Calculated properties

| Formula | Case | Functional | Remark | Result |
|---|---|---|---|---|
| interstitial fluorine impurity in an asymmetric Σ75 coincidence boundary of fcc copper, (3 -4 0)/(2 -11 10), 52.2° | stability rank 9 (of 62 sites, from the most stable down) by ML interatomic potential, 1.04 solute atoms per nm² of area | r2SCAN + Landauer transport | this method missed its lab check on pure metals' clean boundaries | specific resistance added to the clean boundary's 0.091 fΩ m²; specific resistance 0.286 fΩ m²; mean electron reflection probability 25.1 %; Landauer conductance per area 0.8752 ×10¹⁵ S/m² |
| N at the Σ5 (310)[001] symmetric tilt boundary in body-centred cubic Mo | interstitial solute, 3.19×10¹⁴ atoms/cm² | r2SCAN + Landauer transport | this method missed its lab check on pure metals' clean boundaries | specific resistance added to the clean boundary's 0.331 fΩ m²; specific resistance 0.997 fΩ m²; mean electron reflection probability 55.0 %; Landauer conductance per area 0.5520 ×10¹⁵ S/m² |
| Si substituting for Mo at the asymmetric 60° grain boundary (-9 3 4)/(-5 -1 20) in C11b MoSi2 | 3.32 antisites per square nanometer, most stable of the structures examined | PBEsol + Landauer transport | the same calculation in r2SCAN missed its lab check on pure metals' clean boundaries; includes any change in the boundary's own structure; a lower structure may exist; sensitive to the cell, as the crystal has few channels | specific resistance added to the clean boundary's 3.7 fΩ m² |
| substitutional Ni on Al sites at the Σ3 (111)[1-10] STGB in CsCl-structured NiAl | boundary loaded with 7.04 solute atoms per nm² | PBEsol + Landauer transport | the same calculation in r2SCAN missed its lab check on pure metals' clean boundaries; may not be converged | specific resistance added to the clean boundary's 0.543 fΩ m²; specific resistance 1.22 fΩ m²; mean electron reflection probability 57.0 %; Landauer conductance per area 0.4661 ×10¹⁵ S/m² |
| Cl at the (10-12)[1-210] symmetric tilt grain boundary in hcp Ru | substituting for Ru, 2.92 solute atoms per nm² | LAK + Landauer transport | the same calculation in r2SCAN missed its lab check on pure metals' clean boundaries; may not be converged | specific resistance added to the clean boundary's 0.119 fΩ m²; specific resistance 0.669 fΩ m²; mean electron reflection probability 53.8 %; Landauer conductance per area 0.8050 ×10¹⁵ S/m² |
| (011)-twinned MnP-type NiSi with Si replaced by B at the twin boundary | boundary loaded with 3.01 solute atoms per nm² | LAK + Landauer transport | the same calculation in r2SCAN missed its lab check on pure metals' clean boundaries; may not be converged | specific resistance added to the clean boundary's 0.060 fΩ m²; specific resistance 1.94 fΩ m²; mean electron reflection probability 52.1 %; Landauer conductance per area 0.2681 ×10¹⁵ S/m² |
| Al at the Σ5 (310)[001] symmetric tilt grain boundary in fcc Rh | substituting for Rh, 4.38 solute atoms per nm² | r2SCAN + Landauer transport | this method missed its lab check on pure metals' clean boundaries; may not be converged | specific resistance added to the clean boundary's 0.204 fΩ m²; specific resistance 0.728 fΩ m²; mean electron reflection probability 63.3 %; Landauer conductance per area 0.8692 ×10¹⁵ S/m² |
| substitutional W on Al sites at the Σ3 (112)[1-10] STGB in CsCl-structured RuAl | boundary loaded with 2.29 solute atoms per nm² | PBEsol + Landauer transport | the same calculation in r2SCAN missed its lab check on pure metals' clean boundaries; may not be converged | specific resistance added to the clean boundary's 0.155 fΩ m²; specific resistance 0.777 fΩ m²; mean electron reflection probability 51.5 %; Landauer conductance per area 0.6629 ×10¹⁵ S/m² |